First-principles data

| formula | space group | case | theory | E_strained − E_unstrained [meV per atom] | ⟨σ∥⟩ (tension positive) [GPa] |
|---|---|---|---|---|---|
| ordered Sn0.25Ge0.75 | P-6m2, #187 | biaxially strained by -2% in the (0001) plane | GGA-PBEsol | 9.747 | -3.045 |